Computed values

Q: What does r2SCAN give for AlVO4 (Cmcm)?
A: The shear modulus of elasticity is 76 GPa and the Young's modulus is 188 GPa.

Task: estimate the PBEsol+DMFT at 600 K result for LaNb8O14 (Pbam).
Answer: magnetic-ion character at the poorer band edge in DMFT, set to 0 if gapless or if a wide band determines the gap 0.00 %

Q: What does r2SCAN give for ZnW2O5 (P1)?
A: The theoretical density is 9.60 g/cm^3, the energy relative to competing phases is 71 meV/atom and the cohesive energy Ec is 5.89 eV per atom.

Q: What does r2SCAN+rVV10 give for TaNbTe4 (P21/m) (no spin)?
A: The theoretical density is 8.16 g/cm^3, the cohesive energy Ec is 4.65 eV per atom and the density of states at the Fermi energy is 0.471 per eV per atom.